zinc monoxide (ZnO), complex formed by Na incorporated on the Zn sublattice and Na incorporated on the Zn sublattice, charge -1, spin 1/2, about Cs symmetry, nucleus: Zn with 4 O at 1.94 to 1.98 Å, 1.98 Å from the atom with the most spin, mean of 2 alike | DFT-HSE06 (remark: the isotropic part lacks core polarization) | isotropic ⁶⁷Zn hyperfine coupling a: -17.0 MHz | axial ⁶⁷Zn hyperfine coupling b (A∥ = a + 2b): -1.78 MHz